Calculated properties

- OsAl (space group Pm-3m), H trapped at a vacancy of Os: PBEsol on rescaled r2SCAN geometries (remark: not checked against measurements) log10 of the vacancies per host atom needed to trap half of the H (100 °C) -11.5, log10 of the vacancies per host atom needed to trap half of the H (400 °C) -6.5, log10 of the vacancies per host atom needed to trap half of the H (800 °C) -4.2